Crystal, Functional, Remark, "Log10 of the forward rate constant in s⁻¹ (200 °C, per site at unit coverages)", "Log10 of the forward rate constant in s⁻¹ (300 °C, per site at unit coverages)", "Log10 of the forward rate constant in s⁻¹ (400 °C, per site at unit coverages)", "Log10 of the backward rate constant in s⁻¹ (300 °C, per site at unit coverages)"
surface reaction CH2CHCH2* + O* ⟶ CH2CHCH* + OH* on the Rh(100) slab, harmonic transition-state theory on optB88-vdW//rev-vdW-DF2, the same calculation in rev-vdW-DF2 missed its lab check on barriers, 1.8, 3.5, 4.8, 3.2